compound & symmetry & system & method & cell volume per atom [Å³ per atom] \\
\hline
ordered Hf$_{0.5}$Zr$_{0.5}$Ni$_2$ & F-43m & - & vdW-DF & 15 \\
ordered Mg$_{0.5}$Zn$_{0.5}$O & I4$_1$/amd & uniaxially strained by -2.4% along [001] & DFT (r2SCAN) & 9 \\
Zr$_2$N$_2$Te & P6$_3$/mmc & +1% (0001) biaxial strain & r2SCAN+rVV10 & 17 \\
PbHg4Te3Se2 & C2/m & - & hybrid DFT (HSE06) & 27 \\